Q: What does SevenNet-0 (machine-learned potential) give for Pb3SeO4I2 (Amm2)?
A: The ΔEf is -1.0 eV/atom.

Task: estimate the hybrid DFT (HSE06) result for Ta5Rh (Cmmm).
Answer: ΔEf -0.2 eV/atom